Computed values

r2SCAN+U predicts that NiSnSbO$_{6}$ (space group C2/c) has a mean Bader atomic volume of nickel of 9.5 Å³, a mean Bader atomic volume of tin of 10.0 Å³, a mean Bader atomic volume of antimony of 9.1 Å³ and a mean Bader atomic volume of oxygen of 12.5 Å³.
r2SCAN+rVV10 gives C$_{8}$H$_{18}$Si$_{2}$ (space group P2$_{1}$/c) a mean Bader atomic volume of silicon of 4.4 Å³, a mean Bader atomic volume of carbon of 16.1 Å³ and a mean Bader atomic volume of hydrogen of 7.4 Å³.
r2SCAN+rVV10 gives CuIn$_{2}$Se$_{3}$S (space group P1) a mean Bader atomic volume of copper of 14.4 Å³, a mean Bader atomic volume of indium of 20.1 Å³, a mean Bader atomic volume of selenium of 30.8 Å³ and a mean Bader atomic volume of sulfur of 27.9 Å³.
r2SCAN meta-GGA predicts that Zr$_{3}$PdZn$_{3}$ (space group Imm2) has a mean Bader atomic volume of zirconium of 16.9 Å³, a mean Bader atomic volume of palladium of 21.3 Å³ and a mean Bader atomic volume of zinc of 18.4 Å³.
r2SCAN meta-GGA gives MnFe2Ni9 (space group P4/mmm) a mean Bader atomic volume of manganese of 10.1 Å³, a mean Bader atomic volume of iron of 10.1 Å³ and a mean Bader atomic volume of nickel of 11.3 Å³.
r2SCAN meta-GGA predicts that CaYPd$_{2}$ (space group Fm$\bar{3}$m) has a mean Bader atomic volume of calcium of 13.0 Å³, a mean Bader atomic volume of yttrium of 15.9 Å³ and a mean Bader atomic volume of palladium of 28.1 Å³.
r2SCAN meta-GGA predicts that Cs$_{2}$AlF$_{5}$ (space group Pmn2$_{1}$) has a mean Bader atomic volume of cesium of 34.8 Å³, a mean Bader atomic volume of aluminum of 3.1 Å³ and a mean Bader atomic volume of fluorine of 15.6 Å³.
r2SCAN+U predicts that BiMgFe$_{2}$O$_{6}$ (space group R3) has a mean Bader atomic volume of bismuth of 15.2 Å³, a mean Bader atomic volume of magnesium of 4.9 Å³, a mean Bader atomic volume of iron of 7.7 Å³ and a mean Bader atomic volume of oxygen of 12.9 Å³.
r2SCAN meta-GGA predicts that Zr$_{3}$Pd$_{2}$PtIn$_{3}$ (space group P$\bar{6}$2m) has a mean Bader atomic volume of zirconium of 15.2 Å³, a mean Bader atomic volume of palladium of 23.8 Å³, a mean Bader atomic volume of platinum of 23.3 Å³ and a mean Bader atomic volume of indium of 19.8 Å³.
r2SCAN meta-GGA gives SnP$_{4}$O$_{11}$ (space group P2$_{1}$/c) a mean Bader atomic volume of tin of 21.7 Å³, a mean Bader atomic volume of phosphorus of 3.0 Å³ and a mean Bader atomic volume of oxygen of 17.4 Å³.
r2SCAN meta-GGA gives CeCr$_{2}$IO$_{8}$ (space group Cmmm) a mean Bader atomic volume of cerium of 15.2 Å³, a mean Bader atomic volume of chromium of 8.3 Å³, a mean Bader atomic volume of iodine of 10.8 Å³ and a mean Bader atomic volume of oxygen of 12.5 Å³.
r2SCAN meta-GGA predicts that HoRhIn (space group P-62m) has a mean Bader atomic volume of holmium of 16.5 Å³, a mean Bader atomic volume of rhodium of 24.4 Å³ and a mean Bader atomic volume of indium of 21.4 Å³.
r2SCAN+rVV10 gives C$_{13}$H$_{14}$N$_{6}$O$_{2}$ (space group P$\bar{1}$) a mean Bader atomic volume of carbon of 8.8 Å³, a mean Bader atomic volume of hydrogen of 6.0 Å³, a mean Bader atomic volume of oxygen of 15.7 Å³ and a mean Bader atomic volume of nitrogen of 13.7 Å³.
r2SCAN meta-GGA predicts that Mo$_{3}$PdN (space group Pm$\bar{3}$m) has a mean Bader atomic volume of molybdenum of 14.1 Å³, a mean Bader atomic volume of palladium of 17.9 Å³ and a mean Bader atomic volume of nitrogen of 8.0 Å³.
r2SCAN+rVV10 gives BaSrCdAs$_{2}$ (space group Cmc2$_{1}$) a mean Bader atomic volume of barium of 30.1 Å³, a mean Bader atomic volume of strontium of 19.6 Å³, a mean Bader atomic volume of cadmium of 23.4 Å³ and a mean Bader atomic volume of arsenic of 38.6 Å³.
r2SCAN+rVV10 predicts that FeZrTe2 (space group Pmna) has a mean Bader atomic volume of iron of 13.9 Å³, a mean Bader atomic volume of zirconium of 15.3 Å³ and a mean Bader atomic volume of tellurium of 36.7 Å³.
r2SCAN+rVV10 gives Tl$_{6}$At$_{5}$Br (space group C2/m) a mean Bader atomic volume of thallium of 34.0 Å³, a mean Bader atomic volume of astatine of 53.1 Å³ and a mean Bader atomic volume of bromine of 39.7 Å³.
r2SCAN meta-GGA predicts that Ir$_{2}$AuZn$_{4}$ (space group Cmmm) has a mean Bader atomic volume of iridium of 19.6 Å³, a mean Bader atomic volume of gold of 19.2 Å³ and a mean Bader atomic volume of zinc of 12.2 Å³.
r2SCAN meta-GGA gives Y$_{3}$Mg$_{3}$Cu$_{2}$Ga (space group P$\bar{6}$2m) a mean Bader atomic volume of yttrium of 18.5 Å³, a mean Bader atomic volume of magnesium of 8.8 Å³, a mean Bader atomic volume of copper of 36.1 Å³ and a mean Bader atomic volume of gallium of 42.8 Å³.
r2SCAN+rVV10 predicts that CaEu$_{2}$AsCl$_{3}$ (space group P4/mmm) has a mean Bader atomic volume of calcium of 14.6 Å³, a mean Bader atomic volume of europium of 20.5 Å³, a mean Bader atomic volume of arsenic of 39.7 Å³ and a mean Bader atomic volume of chlorine of 34.3 Å³.
r2SCAN meta-GGA predicts that K3TlLa2O6 (space group C2/m) has a mean Bader atomic volume of potassium of 19.3 Å³, a mean Bader atomic volume of thallium of 17.6 Å³, a mean Bader atomic volume of lanthanum of 19.0 Å³ and a mean Bader atomic volume of oxygen of 16.4 Å³.
r2SCAN meta-GGA gives HfZrNiCu (space group Amm2) a mean Bader atomic volume of hafnium of 15.3 Å³, a mean Bader atomic volume of zirconium of 15.0 Å³, a mean Bader atomic volume of nickel of 18.5 Å³ and a mean Bader atomic volume of copper of 18.1 Å³.
r2SCAN meta-GGA predicts that La$_{2}$MgPd$_{4}$As$_{3}$ (space group P$\bar{4}$m2) has a mean Bader atomic volume of lanthanum of 21.8 Å³, a mean Bader atomic volume of magnesium of 6.4 Å³, a mean Bader atomic volume of palladium of 21.2 Å³ and a mean Bader atomic volume of arsenic of 21.1 Å³.
r2SCAN meta-GGA gives Cs$_{3}$PbHg$_{2}$F$_{9}$ (space group P$\bar{3}$m1) a mean Bader atomic volume of cesium of 35.0 Å³, a mean Bader atomic volume of lead of 20.2 Å³, a mean Bader atomic volume of mercury of 17.8 Å³ and a mean Bader atomic volume of fluorine of 16.0 Å³.